First-principles data

In$_2$Y$_2$Ge$_2$N (I4/mmm); r2SCAN meta-GGA; density of states N(E) averaged over approximately E$_F$ ± 0.2 eV: 0.314 states/eV per atom